1. 4H-SiC (P63mc) with a substitutional Mn concentration of 3.0×10²¹/cm³ (6.25% of Si lattice sites), r2SCAN cell dimensions of the dopant-free crystal, periodic neutral dopants, k site 4-fold coordinated by C, local point group 3m, spin-orbit effects excluded: DFT-r2SCAN (remark: not checked against measurements; another form is close in energy, and other methods may prefer it) computed mean energy of the third-lowest majority-spin impurity band in the gap above the valence band edge 1.94 eV, computed bottom of the third-lowest majority-spin impurity band in the gap (above the valence band edge) 1.74 eV, computed top of the third-lowest majority-spin impurity band in the gap (above the valence band edge) 2.17 eV, occupancy of the 3rd-lowest majority-spin in-gap impurity band 0.0 %, share on Mn of the third-lowest majority-spin impurity band in the gap 44 %, share on Mn's neighbors of the third-lowest majority-spin impurity band in the gap 37 %
2. LiF(100) surface, ligand transfer F* + SiCl2(CH3)2 → Cl* + SiFCl(CH3)2, which hands Cl to a top Li atom (originally bonded to 5 F), 1.18 nm² surface cell: rev-vdW-DF2//r²SCAN+rVV10 (remark: r2SCAN+rVV10 missed its lab check on barriers; a lower path may exist) E$_a$ from the adsorbed state 0.91 eV, apparent activation barrier relative to the separated reactants 0.60 eV, backward barrier from an intermediate 0.24 eV
3. Cl-terminated m-HfO$_2$($\bar{1}$11) (9.2 Cl nm⁻²), reaction Hf(acnac)2* + 2 Cl* → Hf vacancy + HfCl2(acnac)2(g) (acnac = 4-iminopent-2-en-2-olate) at a top Hf atom (originally bonded to 4 O and 3 Cl), 1.31 nm² surface cell: rev-vdW-DF2//r²SCAN+rVV10 (remark: not checked against measurements; includes the strain of a crowded layer; may include a rearrangement of the surface) desorption energy of the etching product 1.82 eV
4. alpha-quartz SiO2 in P3221, C on O's site next to Mg on Si's site, in its lowest form at each charge: DFT-HSE06 (remark: the spin is unsure; the supercell may bias an open shell's anisotropy; not checked against measurements) ΔE^f (q = 0, hydrostatic, ΔV/V$_0$ = -1.5%) -30 meV, ΔE^f (q = 0, hydrostatic, ΔV/V$_0$ = +1.5%) 40 meV, strain-induced shift in formation energy under -2% in-plane biaxial strain on (001), charge state q = 0 -172 meV, formation energy at -1% strain under [100] uniaxial stress relative to the unstrained crystal, charge state 0, energetically most favourable orientation -145 meV, formation energy at +1% strain under [100] uniaxial stress relative to the unstrained crystal, charge state 0, energetically most favourable orientation -75 meV
5. hexagonal BN, nitrogen on the boron site, at the measured lattice, charge -1, spin 1/2, about Cs symmetry, nucleus: B with 3 N at 1.42 to 1.45 Å, 5.25 Å from the atom with the most spin, mean of 2 alike: PBEsol on HSE06 geometries (remark: a lower, rearranged state exists) isotropic hyperfine parameter a for ¹¹B 1.31 MHz, ¹¹B anisotropic hyperfine constant b (A∥ = a + 2b) 0.32 MHz, nuclear quadrupole coupling constant of ¹¹B 3.42 MHz, Voronoi spin population of the atom 0.004 electrons
6. cubic Al in #225, solute Ag on the (111) surface, Ag adatom attached to the close-packed B-type step (triangular microfacet) of unreconstructed vicinal (332), terrace width 13.1 Å, one Ag per 8.5 Å of step: DFT-PBEsol vertical position with respect to the bulk-terminated step edge (positive upward) -0.26 Å, lateral distance from the unrelaxed step edge (positive towards the lower terrace) 2.11 Å, minimum Ag-Al distance 2.57 Å
7. amorphous ternary oxide containing indium and gallium in a mole ratio of 1 to 2, Ga atom (bonded to 5 O; to 4 O without the defect; 2.60 Å from the defect) at interstitial H (charge +1; as a hydroxyl; nearest metals Ga at 2.5 Å, In at 2.6 Å, Ga at 2.6 Å, In at 2.7 Å and In at 2.9 Å): DFT-r2SCAN (remark: such values missed their lab check; a learned potential made the glass) ⁷¹Ga NMR quadrupolar coupling parameter C_Q 17.7 MHz, quadrupolar asymmetry parameter η$_Q$ 0.80
8. bare (0001)-oriented cobalt surface, ordered monolayer of the phosphonic acid C12H24F3O3P (R-PO(OH)2 → RPO3H* + ½ H2, R = 12,12,12-trifluorododecyl), molecules packed at 4.76 per nm², 1 to a cell: rev-vdW-DF2 (remark: not checked against measurements) monolayer formation energy per molecule from the uncoated substrate and the vapor (negative values favorable) -2.56 eV, areal reaction energy ΔE/A (uncoated surface and gas as reference, ΔE < 0 favorable) -12.2 eV/nm², φ (uncoated substrate) 5.22 eV
9. bare (111)-oriented rhodium surface, Br atom (bonded to Ti, and to 2 Rh of the surface; one of 2 alike) of intact adsorbed TiBr4, surface coverage 1.01 nm⁻²: r²SCAN+rVV10 (remark: partly dissociated, with a bond stretched by over 18%) bonded Br–Ti distance 2.69 Å, minimum adsorbate–substrate bond length d(Br–Rh) 2.54 Å, largest Br(adsorbate)–Rh(surface) bond distance 2.75 Å, perpendicular height above the outermost heavy atom of the adsorbate-free substrate 2.3 Å
10. orthorhombic Hf$_{0.5}$Zr$_{0.5}$O$_2$ sandwiched between W(001) electrodes, O atom (bonded to 2 Hf at 2.11 to 2.26 Å and 2 Zr at 2.20 to 2.32 Å; 2.7 Å from the defect's centre; 3.8 Å into the orthorhombic Hf0.5Zr0.5O2 from the electrode's outer plane that the polarization points towards) at an O vacancy (4.1 Å into the orthorhombic Hf0.5Zr0.5O2 from the electrode's outer plane that the polarization points towards) in a stack: r²SCAN ΔSCF (remark: atoms' shifts narrowly missed their lab check; one small model of the interface; the shift's zero is unsure by a few tenths of an eV) O 1s core-level binding-energy shift relative to the mean line 3 to 5.5 Å from the metal in the defect-free orthorhombic Hf$_{0.5}$Zr$_{0.5}$O$_2$ 0.08 eV
11. supported In_3 cluster on bare TaC(100), most favorable lying-down configuration: r²SCAN+rVV10 minimum intra-cluster In-In bond length 3.16 Å, min. distance to a surface carbon atom 2.38 Å, Bader charge transfer from the cluster to the support (positive when the cluster loses electrons) 0.34 e, total Hirshfeld spin moment of the cluster 0.0 μB, adhesion energy of the cluster to the support, without cluster relaxation energy (positive = attractive) 5.41 eV
12. monoclinic ZrO2 in P21/c, Cl on O's site next to a vacancy of O, charge +2, spin 1/2, on the O site with 3 Zr at a mean 2.09 Å and the O site with 3 Zr at a mean 2.09 Å, about C1 symmetry, nucleus: Zr with 6 O at 2.03 to 2.29 Å and 1 Cl at 2.55 Å, 6.07 Å from the atom with the most spin: DD-PBE0 on HSE06 geometries (remark: hardly checked against measurements for such a metal; much of the isotropic part may be the PAW potential's error; the isotropic part is numerically unsure by about 3 MHz; the orbital term is left out, and may be large; the isotropic part lacks core polarization) isotropic component of the ⁹¹Zr hyperfine tensor -11.7 MHz
13. ScF$_3$(100) surface at a six-coordinate site, ligand transfer F* + Al(CH3)3 → CH3* + AlF(CH3)2, which hands CH3 to a top Sc atom (originally bonded to 6 F), 1.62 nm² surface cell: ωB97M-V//r²SCAN+rVV10 (remark: not checked against measurements) ΔE$_{ads}$ before reaction (negative if bound) -1.90 eV, reaction energy from the separated reactants to the separated products 0.49 eV, reaction energy from the separated reactants to the adsorbed products, before desorption -2.00 eV, ΔE$_{des}$ of the gaseous product 2.49 eV
14. amorphous In-Ga-Zn oxide (In:Ga:Zn = 10:1:1), O atom (of a hydroxyl; neighbours In at 2.16 Å (which has 5 O), In at 2.29 Å (6 O), In at 2.46 Å (6 O); H at 0.972 Å; 0.97 Å from the defect) at interstitial H (charge +1; as a hydroxyl; nearest metals In at 2.7 Å, In at 2.7 Å, In at 2.7 Å, In at 3.2 Å and In at 3.2 Å): HSE06 on r²SCAN geometries (remark: such values missed their lab check; a learned potential made the glass; the structure isn't a minimum in HSE06) ¹⁷O C_Q -6.38 MHz, quadrupolar asymmetry parameter η$_Q$ 0.11
15. gas-phase ion-pair formation e⁻ + Si(NMe2)(OH) → Si(OH)⁻ + NMe2⁺ (rearranged) + e⁻: r²SCAN-D4//ωB97X-D3(BJ) (remark: not checked against measurements) reaction threshold energy from thermochemistry at 0 K 9.19 eV
16. [SbOF$_4$(OH)]²⁻(aq), octahedral coordination, spin singlet: B3LYP-D4/C-PCM with 12 explicit outer waters average antimony–fluorine bond length 1.995 Å, average antimony–oxo bond length 1.894 Å, mean bond length ⟨Sb–OH⟩ 1.973 Å, count of donated hydrogen bonds to outer-sphere water 1, n$_{HB}$ accepted from outer-shell waters 8
17. β-Si3N4(0001) with 6.0 NH2 and 6.0 NH per nm², reaction N-SiH2(NEt2)* + NH3 + NH3 → N-SiH2(NH2)* + HNEt2 + NH3 (co-reactant's ligand exchange; following N-H* + SiH2(NEt2)2 → N-SiH2(NEt2)* + HNEt2; the grafted Si is bonded to one NH of the surface), 1.50 nm² cell: RPBE//r²SCAN+rVV10 (remark: r2SCAN+rVV10 missed its lab check on barriers) activation energy E$_a$ measured from the adsorbed state 1.49 eV, transition state energy E$_{TS}$ referenced to the non-interacting reactants 1.33 eV, backward activation energy from the adsorbed product complex 1.54 eV
18. rock-salt MgO, nickel substituting for magnesium, spin state with total moment 0 μB for defect charge +2 and 1 μB for defect charge +1: DFT-HSE06 (remark: such energies were too low in their lab check) vertical PL energy, conduction band electron captured by the defect at q = +2 4.52 eV, vertical photoionisation energy for hole release from charge state +2 2.02 eV
19. the aqueous cleavage of the Si-C bond of SiH-CH2 at a corner of the cage Si4(CH2)6, whose other corners bear H (a cluster model of SiC) by water, 3 further explicit waters, in pure water, associative path: PBE0-D3(BJ)/SMD//B3LYP-D4 (remark: this method missed its lab check) Gibbs free energy of the reactant complex relative to the separated reactants at 25 °C 20.3 kJ mol⁻¹, ΔG$_{IM}$ relative to the sum of the isolated reactants (adduct intermediate, T = 25 °C) 179.4 kJ mol⁻¹, ΔG of TS2 vs. separated reactants (Si–C cleavage + H transfer, 25 °C) 215.8 kJ mol⁻¹, free energy of the product complex with respect to the isolated reactants at 25 °C -40.0 kJ mol⁻¹
20. GeS$_2$ in the amorphous state, reaction S-S + H2 → S-H + H-S of one molecule with one S-S bond, lowest obtained in a survey of bonds of the same type: rev-vdW-DF2 on r²SCAN+rVV10 geometries (remark: the same calculation in r2SCAN+rVV10 missed its lab check on reaction energies; a learned potential made the glass) reaction energy relative to the gas-phase molecule and the pristine glass (negative = exothermic) -0.93 eV
21. elementary step HCOOH* ⟶ HCOO* + H* on a Ru(10$\bar{1}$5) surface precovered with trimethylenemethane, C(CH2)3, at 2.2 nm⁻², 1.35 nm² cell, tmm: trimethylenemethane: r²SCAN+rVV10//rev-vdW-DF2 (remark: the same calculation in rev-vdW-DF2 missed its lab check on clean surfaces' barriers; the layer rearranges into a lower form than its reference; an adsorbed state may be short-lived; the layer has a lower arrangement that the search missed; the barrier may be too high, as the path starts above the reactants' lowest state; counts from the reactant's rearranged layer; the top may be too high, as its layer is in a higher form than the reactant's; the search may have missed a lower arrangement of the layer) forward activation barrier from the adsorbed reactant 0.83 eV
22. InGaZnO$_4$ quenched into the amorphous state at 270 K ps⁻¹, O atom (neighbours Ga at 1.80 Å (which has 4 O), Ga at 1.91 Å (5 O), In at 2.18 Å (5 O); 1.93 Å from the defect) at an O vacancy (charge +2; the missing O was bonded to 1 In, 2 Ga and 1 Zn; nearest metals Ga at 2.1 Å, In at 2.2 Å, Ga at 2.3 Å, Zn at 2.4 Å and Ga at 3.6 Å), broadening of 1 eV, energy axis shifted so the ZnO peak matches experiment: LAK with a full core hole on r²SCAN geometries (remark: such values missed their lab check; a learned potential made the glass) O K-edge absorption threshold (taken at a cross-section of 0.25 Mb) 532.42 eV, center of mass of the O K-edge XAS spectrum between 528 and 548 eV 538.27 eV, position of the only O K-edge absorption peak 534.3 eV
23. BCl$_3$ adsorbed on the clean TiC(100) surface, intact molecule, surface coverage 0.82 nm^-2: r²SCAN+rVV10 (remark: this method missed its lab check) E$_{slab}$+ads − E$_{slab}$ − E$_{ads}$,free -1.95 eV
24. bare (0001)-oriented titanium surface, C atom (in C6H5CoO; bonded to O and Co, and to 3 Ti of the surface) of the adsorbed product of the step CoCp(CO)2 → Co(C5H5)(CO)* + CO*, surface coverage 0.84 nm⁻²: r²SCAN ΔSCF on r²SCAN+rVV10 geometries (remark: its lab check passed, but had no case like this; the product may have lower forms) C 1s BE (vs. E$_F$, one-point calibration to experiment) 283.94 eV